Simulation summary

[r2SCAN] magnesium aluminum zirconium nitride MgAl2Zr6N9 (space group R3m): ΔEf = -1.75 eV per atom
[Boltzmann equation in the hybrid HSE06] magnesium beryllium sulfide Mg3BeS4 (space group P-43m), temperature: 300: direction-averaged lattice thermal conductivity κ_lat at 300 K from the HSE06 phonon BTE = 25.07 W/(m K), lowest principal lattice thermal conductivity κ_lat at T = 300 K with the HSE06 hybrid functional = 25.1 W/(m K), κL,max/κL,min at 300 K (HSE06, BTE) = 1.00, phonon ⟨Γ/ω⟩ at 300 K (HSE06, BTE) = 0.67 %, relative weight of the Wigner coherence term in κ_lat at 300 K (BTE with the HSE06 hybrid functional) = 1.68 %
[r2SCAN] CaDy3WMn3B16 (space group Pm): ρ = 7.37 g cm⁻³, E_hull (compound itself excluded from the hull) = 19 meV/atom, DOS at the Fermi level = 0.17 per eV per atom
[r2SCAN] W3NiZn2C (space group Fd-3m): K0 = 268 GPa
[optB86b-vdW] (NH4)3PbBiGe2Te4F4 (space group R3m): net magnetic moment μ = 0.00 μB per atom
[r2SCAN+rVV10] Re2SeS3 (space group P-1), temperature: 300: largest principal value of the lattice thermal conductivity tensor at 300 K from r²SCAN with van der Waals interactions = 58.2 W/(m K), isotropic average of the lattice thermal conductivity tensor at 300 K without isotopic disorder (phonon Boltzmann equation, r2SCAN meta-GGA) = 36.41 W/(m K), Γ_4ph/Γ_total of heat-carrying phonons at 300 K (r2SCAN, BTE) = 1.3 %, phonon mean-free-path at a normalised accumulated thermal conductivity of 0.5 at 300 K (Peierls–Boltzmann equation, r²SCAN) = 191.4 nm, lattice thermal conductivity κa at 300 K from r2SCAN BTE calculations = 57.15 W/(m K), κL along b at 300 K (r2SCAN, phonon BTE) = 47.87 W/(m K)
[HSE06] Zn2SnSiN4 (space group Pmn21): phonon thermal conductivity in the direction of highest conductivity at 300 K from HSE06 Boltzmann transport calculations = 43.23 W/(m K)
[HSE06] lanthanum bismuth oxide LaBiO3 (space group R3c): calculated direct band gap = 4.62 eV, calculated E_gap with SO coupling = 4.14 eV, ρ = 7.37 g cm⁻³, E_hull (compound itself excluded from the hull) = 89 meV/atom
[full matrix elements in PBEsol, on HSE06's bands] zinc blende boron phosphide, carriers: both: mobility of electrons from a full-matrix-element calculation = 1700 cm²/(V s), hole mobility calculated with full matrix elements = 1100 cm²/(V s)
[r2SCAN] potassium barium silicide K3BaSi8 (space group P6/mmm): variation of reflectance R with polarisation at 633 nm = 15 points, redness minus yellowness (a* − b*) = 35
[perturbation theory (r2SCAN)] Ag2CdGeTe4 (space group I-4), temperature: 900, bands: hse06, carriers: holes, doping: 19: ε∞ used in AMSET = 11.8
[HSE06] tin silicide SnSi5 (space group P-3m1): calculated direct band gap = 0.77 eV